Within r²SCAN+U, YNiCoO4 (Pnma) is found to have a max. atomic moment of 1.66 μ_B, a saturation magnetisation μ_0M_s of 0.33 T and an energy advantage of parallel spin alignment over the best alternative arrangement of 1 meV per magnetic atom.

In3MoO6 (Ibca) was studied in r²SCAN+U, where its max. atomic moment equals 1.78 μ_B, its saturation magnetisation μ_0M_s equals 0.00 T and its energy advantage of parallel spin alignment over the best alternative arrangement equals -5 meV per magnetic atom.

FeGeF7 (Pnna) was studied in r²SCAN+U+rVV10, where its max. atomic moment equals 4.09 μ_B, its saturation magnetisation μ_0M_s equals 0.00 T and its energy advantage of parallel spin alignment over the best alternative arrangement equals -47 meV per magnetic atom.

CuMoO4 (Pnma) was studied in r²SCAN+U+rVV10, where its max. atomic moment equals 0.72 μ_B, its saturation magnetisation μ_0M_s equals 0.00 T and its energy advantage of parallel spin alignment over the best alternative arrangement equals -15 meV per magnetic atom.

ZrNb2Fe4Ni (R3m) was studied in DFT (r2SCAN) (remark: the magnetic order is undecided), where its max. atomic moment equals 2.63 μ_B, its saturation magnetisation μ_0M_s equals 0.00 T, its Fermi-level spin polarization magnitude equals 0.00 % and its energy advantage of parallel spin alignment over the best alternative arrangement equals -1 meV per magnetic atom.

Nb2SiO4 (Fd-3m) was studied in DFT (r2SCAN), where its max. atomic moment equals 0.33 μ_B, its saturation magnetisation μ_0M_s equals 0.00 T, its Fermi-level spin polarization magnitude equals 0.00 % and its energy advantage of parallel spin alignment over the best alternative arrangement equals -10 meV per magnetic atom.

Y9C (P63/mmc) was studied in DFT (r2SCAN) (remark: the magnetic order is undecided), where its max. atomic moment equals 0.39 μ_B, its saturation magnetisation μ_0M_s equals 0.00 T, its Fermi-level spin polarization magnitude equals 0.00 % and its energy advantage of parallel spin alignment over the best alternative arrangement equals -3 meV per magnetic atom.

CuNi4Se5 (R3m) was studied in r²SCAN+rVV10, where its max. atomic moment equals 1.14 μ_B, its saturation magnetisation μ_0M_s equals 0.02 T and its Fermi-level spin polarization magnitude equals 19 %.

CaCrSb (P4/nmm) was studied in r²SCANh, where its max. atomic moment equals 3.98 μ_B and its saturation magnetisation μ_0M_s equals 0.00 T.

Within DFT (r2SCAN), KBaFe3CoAs4 (Ccc2) is found to have a max. atomic moment of 2.86 μ_B, a saturation magnetisation μ_0M_s of 0.00 T and a Fermi-level spin polarization magnitude of 0.00 %.

Within r²SCAN+U, NaCu3Mg2Ru2O12 (Pn-3) is found to have a max. atomic moment of 1.28 μ_B, a saturation magnetisation μ_0M_s of 0.00 T and an energy advantage of parallel spin alignment over the best alternative arrangement of -63.5 meV per magnetic atom.

BiMnF6 (P-1) was studied in r²SCAN+U+rVV10 (remark: the magnetic order is undecided), where its max. atomic moment equals 3.33 μ_B.

Within hybrid DFT (HSE06), Na4Mn2Sc3RhO10 (P3m1) is found to have a max. atomic moment of 3.94 μ_B, a saturation magnetisation μ_0M_s of 0.00 T and an energy advantage of parallel spin alignment over the best alternative arrangement of -224 meV per magnetic atom.

Within DFT (r2SCAN), LuNi7O12 (Im-3) is found to have a max. atomic moment of 0.92 μ_B, a saturation magnetisation μ_0M_s of 0.45 T, a Fermi-level spin polarization magnitude of 53 % and an energy advantage of parallel spin alignment over the best alternative arrangement of 5 meV per magnetic atom.

Within r²SCAN+U, Cu3MnO4 (Cc) is found to have a max. atomic moment of 4.16 μ_B, a saturation magnetisation μ_0M_s of 0.00 T and an energy advantage of parallel spin alignment over the best alternative arrangement of -44 meV per magnetic atom.

Within r²SCAN+U, trititanium pentoxide (C2/c) is found to have a max. atomic moment of 0.65 μ_B, a saturation magnetisation μ_0M_s of 0.00 T and an energy advantage of parallel spin alignment over the best alternative arrangement of -8 meV per magnetic atom.

Within DFT (r2SCAN), Mn2AlGe2 (P4/nmm) is found to have a max. atomic moment of 3.52 μ_B, a saturation magnetisation μ_0M_s of 0.00 T, a Fermi-level spin polarization magnitude of 0.00 % and an energy advantage of parallel spin alignment over the best alternative arrangement of -69 meV per magnetic atom.

Within r²SCAN+U+rVV10, copper(III) fluoride (R-3c) is found to have a max. atomic moment of 1.19 μ_B, a saturation magnetisation μ_0M_s of 0.00 T and an energy advantage of parallel spin alignment over the best alternative arrangement of -111 meV per magnetic atom.

Within r²SCAN+U, Cu4Sc4O9 (P21/m) is found to have a max. atomic moment of 0.61 μ_B, a saturation magnetisation μ_0M_s of 0.00 T and an energy advantage of parallel spin alignment over the best alternative arrangement of -33 meV per magnetic atom.

Cr3TeSe2 (P63/mmc) was studied in r²SCAN+rVV10, where its max. atomic moment equals 3.78 μ_B, its saturation magnetisation μ_0M_s equals 1.15 T, its Fermi-level spin polarization magnitude equals 100 % and its energy advantage of parallel spin alignment over the best alternative arrangement equals 12 meV per magnetic atom.

Ni4FeGeO8 (R3m) was studied in r²SCAN+U, where its max. atomic moment equals 3.74 μ_B, its saturation magnetisation μ_0M_s equals 0.16 T, its Fermi-level spin polarization magnitude equals 100 % and its energy advantage of parallel spin alignment over the best alternative arrangement equals -89 meV per magnetic atom.

Within DFT (r2SCAN), MnInAl2 (P4/mmm) is found to have a max. atomic moment of 3.28 μ_B, a saturation magnetisation μ_0M_s of 0.54 T, a Fermi-level spin polarization magnitude of 18 % and an energy advantage of parallel spin alignment over the best alternative arrangement of 26 meV per magnetic atom.

Within r²SCANh, Li17Mg5Mn4N16 (P1) (remark: the magnetic order is undecided) is found to have a max. atomic moment of 1.58 μ_B, a saturation magnetisation μ_0M_s of 0.19 T and an energy advantage of parallel spin alignment over the best alternative arrangement of 3 meV per magnetic atom.

Within DFT (r2SCAN), Hf3O4 (P-6m2) (remark: the magnetic order is undecided) is found to have a max. atomic moment of 0.21 μ_B, a saturation magnetisation μ_0M_s of 0.19 T and a Fermi-level spin polarization magnitude of 5 %.

TaMoCrC (P21/c) was studied in DFT (r2SCAN), where its max. atomic moment equals 1.48 μ_B, its saturation magnetisation μ_0M_s equals 0.32 T, its Fermi-level spin polarization magnitude equals 19 % and its energy advantage of parallel spin alignment over the best alternative arrangement equals 8 meV per magnetic atom.

In the lab, KMnCl3 (Pnma) shows an ordered moment of 4.6 μB (α, for Mn). potassium manganese chloride (Pnma) was studied in r²SCAN+U+rVV10, where its max. atomic moment equals 4.47 μ_B, its saturation magnetisation μ_0M_s equals 0.00 T and its energy advantage of parallel spin alignment over the best alternative arrangement equals -34 meV per magnetic atom.

Within DFT (r2SCAN), YRu2O6 (Pbcn) is found to have a max. atomic moment of 1.09 μ_B, a saturation magnetisation μ_0M_s of 0.00 T, a Fermi-level spin polarization magnitude of 0.00 % and an energy advantage of parallel spin alignment over the best alternative arrangement of -144.8 meV per magnetic atom.

Within DFT (r2SCAN), ZrMoO4 (P-421m) (remark: the magnetic order is undecided) is found to have a max. atomic moment of 0.25 μ_B, a saturation magnetisation μ_0M_s of 0.00 T, a Fermi-level spin polarization magnitude of 0.00 % and an energy advantage of parallel spin alignment over the best alternative arrangement of -1 meV per magnetic atom.

Within r²SCAN+U, MnPoO3 (Ibca) is found to have a max. atomic moment of 4.27 μ_B, a saturation magnetisation μ_0M_s of 0.00 T and an energy advantage of parallel spin alignment over the best alternative arrangement of -12 meV per magnetic atom.

Co2GaB (Amm2) was studied in DFT (r2SCAN), where its max. atomic moment equals 0.90 μ_B, its saturation magnetisation μ_0M_s equals 0.00 T and its Fermi-level spin polarization magnitude equals 0.00 %.

Ni2Pt3 (Cmmm) was studied in DFT (r2SCAN), where its max. atomic moment equals 1.02 μ_B, its saturation magnetisation μ_0M_s equals 0.48 T, its Fermi-level spin polarization magnitude equals 60 % and its energy advantage of parallel spin alignment over the best alternative arrangement equals 10 meV per magnetic atom.

Within r²SCAN0, Ca7La2TbYO9 (Cmmm) (remark: 4f moments left out) is found to have a max. atomic moment of 0.17 μ_B and a saturation magnetisation μ_0M_s of 0.04 T.